Computed values

According to r²SCAN, tetragonal Ta₂Nb₅Ga (I4/mmm, No. 139) has a real relative permittivity (n² − k²) at 633 nm of -12 and an Im(ε) at 633 nm of 24.

At the r²SCAN level, cubic CrIr₃ (Pm3̄m, No. 221) shows a real relative permittivity (n² − k²) at 633 nm of 11 and an Im(ε) at 633 nm of 35.

According to r2SCAN+U, cubic CaCu₃Ni₄O₁₂ (Im3̄, No. 204) has a real relative permittivity (n² − k²) at 633 nm of 1.3 and an Im(ε) at 633 nm of 8.1.

At the r²SCAN level, orthorhombic Ba₂CuAu₃ (Fmmm, No. 69) shows a real relative permittivity (n² − k²) at 633 nm of -2.9 and an Im(ε) at 633 nm of 14.

According to r2SCAN+rVV10, tetragonal Y₃Te₄ (I4/mmm, No. 139) has a real relative permittivity (n² − k²) at 633 nm of 9.3 and an Im(ε) at 633 nm of 5.3.

At the r²SCAN level, orthorhombic LaPdZn₂Si (Imm2, No. 44) shows a real relative permittivity (n² − k²) at 633 nm of -4.6 and an Im(ε) at 633 nm of 15.

At the r²SCAN level, cubic HfCoRuIn (F4̄3m, No. 216) shows a real relative permittivity (n² − k²) at 633 nm of 11 and an Im(ε) at 633 nm of 21.

At the r²SCAN level, tetragonal Zr₂Pt₃CuSi₄ (P4̄m2, No. 115) shows a real relative permittivity (n² − k²) at 633 nm of 6.9 and an Im(ε) at 633 nm of 19.

According to r²SCAN, tetragonal Sr₂CuAu₃Al₄ (P4̄m2, No. 115) has a real relative permittivity (n² − k²) at 633 nm of -10 and an Im(ε) at 633 nm of 15.

At the r²SCAN level, monoclinic Sr₂MgPt₂In₃ (Cm, No. 8) shows a real relative permittivity (n² − k²) at 633 nm of -2.1 and an Im(ε) at 633 nm of 12.

At the r²SCAN level, La2In3Al2 (C2/m) shows a real relative permittivity (n² − k²) at 633 nm of -1.4 and an Im(ε) at 633 nm of 26.

At the r2SCAN+rVV10 level, tetragonal La₂Sb₂TeS (P4mm, No. 99) shows a real relative permittivity (n² − k²) at 633 nm of 3.1 and an Im(ε) at 633 nm of 4.1.

According to r²SCAN, β-CuSe has a real relative permittivity (n² − k²) at 633 nm of 7.5 and an Im(ε) at 633 nm of 7.9.

At the r²SCAN level, orthorhombic Rh₂CuB (Cmcm, No. 63) shows a real relative permittivity (n² − k²) at 633 nm of 5.0 and an Im(ε) at 633 nm of 23.

According to r²SCAN, monoclinic Rh₃Pt₄Cu₂ (C2/m, No. 12) has a real relative permittivity (n² − k²) at 633 nm of -25 and an Im(ε) at 633 nm of 32.

According to r²SCAN, tetragonal TiSnSe (P4/nmm, No. 129) has a real relative permittivity (n² − k²) at 633 nm of 16 and an Im(ε) at 633 nm of 20.

At the r²SCAN level, tetragonal La₂MgPd₄Zn₃ (P4̄m2, No. 115) shows a real relative permittivity (n² − k²) at 633 nm of -7.9 and an Im(ε) at 633 nm of 11.

At the r2SCAN+rVV10 level, Au2Bi3 (C2/c) shows a real relative permittivity (n² − k²) at 633 nm of -21 and an Im(ε) at 633 nm of 20.

According to r²SCAN, monoclinic Ca₃Cu₈Ga₃ (C2/m, No. 12) has a real relative permittivity (n² − k²) at 633 nm of -11 and an Im(ε) at 633 nm of 14.

At the r²SCAN level, CoRh2Zn (Fm-3m) shows a real relative permittivity (n² − k²) at 633 nm of -11 and an Im(ε) at 633 nm of 30.

At the r²SCAN level, hexagonal SrNi₄B (P6/mmm, No. 191) shows a real relative permittivity (n² − k²) at 633 nm of -2.9 and an Im(ε) at 633 nm of 19.

At the r²SCAN level, orthorhombic V₁₂AlAs₃ (Pmmm, No. 47) shows a real relative permittivity (n² − k²) at 633 nm of 2.0 and an Im(ε) at 633 nm of 35.

According to r2SCAN+rVV10, orthorhombic AgGeTe₂ (Pmn2₁, No. 31) has a real relative permittivity (n² − k²) at 633 nm of 6.9 and an Im(ε) at 633 nm of 7.7.

At the r²SCAN level, Hf4Rh3Zn (I4/mmm) shows a real relative permittivity (n² − k²) at 633 nm of -2.9 and an Im(ε) at 633 nm of 13.

At the r²SCAN level, rock-salt GaTe (Fm3̄m, No. 225) shows a real relative permittivity (n² − k²) at 633 nm of 17 and an Im(ε) at 633 nm of 23.

According to r²SCAN, tetragonal FeCoIr₂ (P4/mmm, No. 123) has a real relative permittivity (n² − k²) at 633 nm of -16 and an Im(ε) at 633 nm of 50.

At the r²SCAN level, MnCrN2 (P63/mmc) shows a real relative permittivity (n² − k²) at 633 nm of 6.3 and an Im(ε) at 633 nm of 15.

At the r²SCAN level, cubic HoPd₃S₄ (Pm3̄n, No. 223) shows a real relative permittivity (n² − k²) at 633 nm of 13 and an Im(ε) at 633 nm of 14.

At the r²SCAN level, tetragonal VW₂ (I4/mmm, No. 139) shows a real relative permittivity (n² − k²) at 633 nm of -1.1 and an Im(ε) at 633 nm of 25.

At the r²SCAN level, monoclinic Y₂PdGa₂ (C2/m, No. 12) shows a real relative permittivity (n² − k²) at 633 nm of -5.1 and an Im(ε) at 633 nm of 12.

According to r²SCAN, hexagonal ScCd₃ (P6₃/mmc, No. 194) has a real relative permittivity (n² − k²) at 633 nm of -5.1 and an Im(ε) at 633 nm of 14.

According to r²SCAN, SrYGa4 (I-4m2) has a real relative permittivity (n² − k²) at 633 nm of 3.3 and an Im(ε) at 633 nm of 15.